Simulation summary

With transition-state theory on r²SCAN+rVV10, we obtain for the etch step (*O)3SiF + FNO(g) → (*O)2SiF2 + *ONO (FNO breaking the Si-O back bond) on α-cristobalite SiO2(101) slab terminated with F at an areal density of 4.9 nm⁻² (periodic slab with a lateral area of 1.63 nm²) (remark: this method missed its lab check on barriers; a lower path may exist) a log₁₀ of the barrier-crossing rate (s⁻¹ per free site) from the gas phase at 25 °C and 1 Torr of -4.5, a log₁₀ of the barrier-crossing rate (s⁻¹ per free site) from the gas phase at 250 °C and 1 Torr of -2.0, a log₁₀ of the barrier-crossing rate (s⁻¹ per free site) from the gas phase at 600 °C and 1 Torr of -0.5, a log10 of the elementary-step rate constant in s⁻¹ from the adsorbed state at T = 25 °C of 1.0, a log10 of the elementary-step rate constant in s⁻¹ from the adsorbed state at T = 250 °C of 5.3 and a log10 of the elementary-step rate constant in s⁻¹ from the adsorbed state at T = 600 °C of 7.5.
With transition-state theory on RPBE//r²SCAN+rVV10, we obtain for the etch step (*Ge)(*Si)(*SiF)SiF + HF(g) → (*Si)(*SiF)SiF2 + *GeH (HF breaking the Si-Ge back bond; Ge in place of one of the site's Si neighbours) on F-terminated Si(100)-(2×1) (one F per dimer atom) (periodic slab with a lateral area of 1.18 nm²) (remark: r2SCAN+rVV10 missed its lab check on barriers) a log₁₀ of the barrier-crossing rate (s⁻¹ per free site) from the gas phase at 25 °C and 1 Torr of -21.0, a log₁₀ of the barrier-crossing rate (s⁻¹ per free site) from the gas phase at 250 °C and 1 Torr of -10.7 and a log₁₀ of the barrier-crossing rate (s⁻¹ per free site) from the gas phase at 600 °C and 1 Torr of -5.2.